{"formula": "bare Ru(0001) vs. methylated amorphous SiO2 standing in for SiOCH, σ(Si-CH3) = 2.8 nm⁻², σ(OH) = 1.4 nm⁻²", "case": "initial uptake of bis(ethylcyclopentadienyl)ruthenium after the inhibitor iodoethane (100 Pa; a layer with a one-molecule gap in each cell wherever it stays), at 10 Pa precursor", "xc": "transition-state theory on r²SCAN+rVV10 (no better than guessing on published processes)", "remark": "this method missed its lab check on sticking probabilities; first steps on ideal surfaces, not a film's selectivity; one patch of a glass that a learned potential made; the slab may have a lower form; this approach missed its lab check on selectivity; uptake on Ru(0001) may be too high; uptake on SiOCH may be too high", "log10 of the ratio of the uptake rate on Ru(0001) to that on SiOCH at 250 °C": 18.6, "log10 of the ratio of the uptake rate on Ru(0001) to that on SiOCH at 350 °C": 15.6}